Calculated properties

GeIrO₄ (Cmmm, #65) by r2SCAN → heat of formation -1.38 eV atom⁻¹
NbGaCoO₆ (P2/c, #13) by r²SCAN+U → heat of formation -2.03 eV atom⁻¹
NbIn₂O₅ (Pnma, #62) by r2SCAN → heat of formation -2.13 eV atom⁻¹
Al₃Si₄Sb₃ (P3, #143) by r²SCAN+rVV10 → heat of formation -0.07 eV atom⁻¹
TaSc₂MgS₆ (P1̄, #2) by r²SCAN+rVV10 → heat of formation -1.77 eV atom⁻¹
Al₂B₅ (P6/m, #175) by r2SCAN → heat of formation 0.04 eV atom⁻¹
NiZnLa₂S₆ (P1, #1) by r²SCAN+rVV10 → heat of formation -1.49 eV atom⁻¹
Fe₂O₅P (P4₁22, #91) by r²SCAN+U → heat of formation -2.08 eV atom⁻¹
MoVNb₂Na₂K₂O₁₂ (P4mm, #99), NM calculation by r2SCAN → heat of formation -2.50 eV atom⁻¹
SnIn₂ZnO₆ (Pna2₁, #33) by r²SCAN+rVV10 → heat of formation -1.86 eV atom⁻¹
Cu₃BaSbO₅ (Immm, #71) by r2SCAN → heat of formation -1.24 eV atom⁻¹
Ti₃ZrN₄ (Pm3̄m, #221) by r2SCAN → heat of formation -1.87 eV atom⁻¹
Ir₂AsO₅ (Immm, #71) by r²SCAN+rVV10 → heat of formation -0.90 eV atom⁻¹
Na₆Cd₂O₈ (R3m, #160) by r2SCAN → heat of formation -1.17 eV atom⁻¹
thulium monotelluride (Fm3̄m, #225) by r2SCAN → heat of formation -1.39 eV atom⁻¹
thorium nitride iodide (P4/nmm, #129) by vdW-DF-cx → heat of formation -1.86 eV atom⁻¹
CuCaSF (P4/nmm, #129) by r2SCAN → heat of formation -2.29 eV atom⁻¹
Pt16B15N10 (P-4), no spin by r2SCAN → heat of formation -0.43 eV atom⁻¹
NiBSb₂ (Cmcm, #63) by r²SCAN+rVV10 → heat of formation 0.25 eV atom⁻¹
BaCaSi (P4/nmm) by r2SCAN → heat of formation -0.54 eV atom⁻¹
CaLiP (Pnma, #62) by r2SCAN → heat of formation -1.20 eV atom⁻¹
BaSr2Tc3O9 (P63/mmc) by HSE06 → heat of formation -2.24 eV atom⁻¹
Mo₉Sn₂Y₂Li₂O₂₄ (R3m, #160) by r²SCAN+rVV10 → heat of formation -2.35 eV atom⁻¹
MnCuSiO₄ (Pnma, #62) by r²SCAN+U → heat of formation -2.13 eV atom⁻¹
Al₂ZnSrS₅ (Pna2₁, #33) by r2SCAN → heat of formation -1.44 eV atom⁻¹
Ru₂Au₃O₆ (C2/m, #12) by r2SCAN → heat of formation -0.66 eV atom⁻¹
NbBi4 (P4/mcc) by r²SCAN+rVV10 → heat of formation -0.01 eV atom⁻¹
AlGe₃N₅ (Pmn2₁, #31) by r2SCAN → heat of formation -0.40 eV atom⁻¹
MoNbZrN₅ (Pnma, #62), NM calculation by r2SCAN → heat of formation -0.99 eV atom⁻¹
Th5Ir2Pt2Cd (P2/m) by r2SCAN → heat of formation -0.96 eV atom⁻¹
AgPt₃O (P2/m, #10) by r2SCAN → heat of formation -0.18 eV atom⁻¹
Si₃S₄ (I4̄, #82) by r²SCAN+rVV10 → heat of formation -0.60 eV atom⁻¹